formula; space group; case; method; wavenumber of the lowest-lying optical phonon at the Brillouin zone centre (negative if imaginary) [cm⁻¹]
W-V-Mo compound W₂VMo; Fm3̄m; fixed Nb₂VMo cell; DFT (PBEsol); 153.1